{"compound": "CuIn6Sb2", "space_group": "P-62m", "method": "r2SCAN meta-GGA", "formation energy [eV/atom]": 0.03}
{"compound": "Ta7Pd", "space_group": "Pm-3", "method": "DFT (PBEsol)", "Poisson's ratio (Hill average)": 0.333, "longitudinal speed of sound in a polycrystal [km/s]": 4.459, "transverse speed of sound in a polycrystal [km/s]": 2.234, "elastic Debye temperature [K]": 287.5}
{"compound": "YZr2Ge4", "space_group": "Immm", "method": "DFT (PBEsol)", "formation energy [eV/atom]": -0.73}
{"compound": "Ge6Si3C", "space_group": "R3m", "method": "vdW-DF3-opt1", "computed band gap [eV]": 0.00}